First-principles data

- Sc2MoO6 in P42/mnm, (001) surface, against: CdTe: band alignment in G0W0 (on r2SCAN's bands) barrier for electrons from CdTe by G0W0 2.37 eV, barrier for holes from CdTe by G0W0 -0.92 eV, limiting barrier from CdTe by G0W0 -0.92 eV